First-principles data

- GeV2O6 in #136: r²SCAN formation energy -2.35 eV/atom
- Li2GaAlTe4 in I-4: r²SCAN+rVV10 formation energy -0.77 eV/atom
- SrP in P-62m: r²SCAN+rVV10 formation energy -1.26 eV/atom
- Mn2Ga in I4/mmm: PBEsol formation energy -0.10 eV/atom
- Li2Nb3O3 in #139: r²SCAN formation energy -1.62 eV/atom
- Al3C in P-3m1: r²SCAN formation energy 0.05 eV/atom
- ScMnNi in Imma: r²SCAN formation energy -0.35 eV/atom
- Sr2AlIrS5 in #156: r²SCAN formation energy -1.36 eV/atom